Calculated properties

| Crystal | Symmetry | Case | Theory | Remark | Work function [eV] |
|---|---|---|---|---|---|
| Ge3HfPd3Sc2 | Amm2 | (110) face, 7.3 Å thick film | optPBE-vdW | - | 4.48 |
| As2CuY2 | P6_3/mmc | (11-20) face, 6.1 Å thick film | DFT-PBEsol | - | 3.58 |
| Cr6Ta7 | - | (10-11) slab, around 8 angstroms thick, outermost chromium swapped out for cobalt | DFT-r2SCAN | doubtful | 4.19 |
| CuGe2Sc2 | C2/m | (010) face, 8.1 Å thick film | DFT-r2SCAN | - | 4.04 |
| AlB2CoMn | Amm2 | (010) face, 5.8 Å thick film | DFT-HSE06 | - | 4.86 |
| CuNb2Se6 | - | 2D sheet | mBEEF | - | 5.36 |
| Nb6PdV | I4/mmm | (100) face, 11.4 Å thick film | DFT-HSE06 | - | 4.39 |
| MgNNi | P4/mmm | (110) face, 13.2 Å thick film | DFT-PBEsol | - | 4.10 |